Simulation summary

Ru(10-15) with adsorbed CCHC(C)O / rev-vdW-DF2 / nearest surface Ru distance from adsorbate C 2.02 angstrom / nearest surface Ru distance from adsorbate O 2.10 angstrom / max. C-C bond length (adsorbate) 1.48 angstrom / C–H bond length in the adsorbate 1.09 angstrom / C–O bond length in the adsorbate 1.32 angstrom